r2SCAN run on GaAl3PAs3 [P3m1], neutral aluminum monovacancy (next to 4 As), cell size N_atoms = 32 (remark: doubtful: the moment doesn't fit the electron count, so bands are partly filled on this k-mesh) finished: total magnetization of the cell = 1.111 μ_B, largest atomic spin magnetic moment = 0.273 μ_B
r2SCAN run on potassium plumbate [Cmc2_1], bismuth-for-lead substitution, site fraction 1/6 finished: total magnetization of the cell = 1 μ_B, largest atomic spin magnetic moment = 0.198 μ_B
r2SCAN+D3(BJ) run on mullite-type Bi2Al4O9, titanium-for-aluminum substitution (6-fold site), site fraction 1/8 finished: total magnetization of the cell = 0.944 μ_B, largest atomic spin magnetic moment = 0.627 μ_B
optB88-vdW run on barium lanthanum ruthenium oxide Ba2LaRuO6 [R-3], chlorine-for-oxygen substitution, site fraction 1/18 (remark: not the ground state) finished: total magnetization of the cell = 8 μ_B, largest atomic spin magnetic moment = 1.799 μ_B
r2SCAN run on Rb2Sb2Al2O7 [P-3m1], fluorine-for-oxygen substitution (5-fold site), site fraction 1/14 finished: total magnetization of the cell = 1 μ_B
PBEsol run on strontium manganese antimonide SrMn2Sb2 [P-3m1], tellurium-for-antimony substitution, site fraction 1/12 (remark: doubtful) finished: total magnetization of the cell = 0.174 μ_B, largest atomic spin magnetic moment = 3.827 μ_B
r2SCAN+D3(BJ)-ATM run on ordered Mg0.75Zn0.25O [C2/c], lithium-for-magnesium substitution (site 2 of 2), site fraction 1/12 (remark: doubtful: the moment doesn't fit the electron count, so bands are partly filled on this k-mesh) finished: total magnetization of the cell = 0.841 μ_B, largest atomic spin magnetic moment = 0.150 μ_B
HSEsol run on nickel cobaltite [I4_1/amd], neutral oxygen monovacancy, cell size N_atoms = 28 finished: total magnetization of the cell = 8 μ_B, largest atomic spin magnetic moment = 1.706 μ_B
PBEsol run on copper(I) tetracyanoborate [P-43m], indium-for-copper substitution, site fraction 1/4 finished: total magnetization of the cell = 2 μ_B
PBEsol run on MnSn2O2Cl2, sulfur-for-chlorine substitution in a sheet, site fraction 1/10 (remark: not the ground state) finished: total magnetization of the cell = 24 μ_B, largest atomic spin magnetic moment = 4.107 μ_B
r2SCAN run on Li4Mn2Br7Cl [Imm2], far configuration finished: total magnetization of the cell = 20 μ_B, largest atomic spin magnetic moment = 4.600 μ_B, defect–defect interaction energy (negative if attractive) = -0.002 eV
r2SCAN run on wolframite InTaO4 [P2/c], Zn substituting for Ta, 1 in 4 finished: total magnetization of the cell = 3 μ_B, largest atomic spin magnetic moment = 0.822 μ_B